First-principles data

Formula	Space group	System	Method	Remark	Result
KGaO2	I-42d	-	GGA-PBEsol	-	bulk modulus B 66 GPa
rutile-type WO2	-	under biaxial strain of -1% in the (100) plane	GGA-PBEsol	-	computed band gap 0.00 eV
cubic AgBC4N4	P-43m	uniaxial strain ∥ [111]: +0.75%	LDA	-	energy relative to the unstrained structure 0.043 meV atom⁻¹; uniaxial stress σ (positive in tension) 0.100 GPa
Ca2RhGaN	P4/mmm	-	GGA-PBEsol	without LO-TO splitting	top zone-centre optical mode 751 cm-1
In2GaAlAs4	I-42m	-	r²SCAN+rVV10+SOC	doubtful: it includes the strain energy of another functional's geometry	formation energy from the elements -0.42 eV/atom
tetragonal Bi4Au3CuAg4	I-42m	-	MS-B86bl	doubtful: it includes the strain energy of another functional's geometry	formation energy from the elements 0.04 eV/atom
Mg3Zn2Se2Te3	R3m	-	r²SCAN	-	computed band gap 1.40 eV
monoclinic Al2Ga2CdZn3Ca2	C2	-	r²SCAN	-	computed band gap 0.00 eV